Task: estimate the r2SCAN+rVV10 result for GdScSb [P4/nmm].
Answer: ρ_calc 6.92 g/cm³, E_hull (compound itself excluded from the hull) -42 meV per atom, atomisation energy per atom 4.78 eV/atom and DOS(EF) 0.52 per eV per atom